DFT results

Compound	Case	Method	Remark	ΔE$_{ads}$ for the molecularly adsorbed state (negative = stable) [eV]
bare Ru(0001) slab	FC6H4NH2 adsorbed, lateral cell area: 1.01 nm²	optB88-vdW//r2SCAN+rVV10	not checked against measurements	-2.62
bare W(110)	tetrakis(tert-butoxo)hafnium adsorbed, 1.48 nm² cell	r2SCAN+rVV10	-	-3.39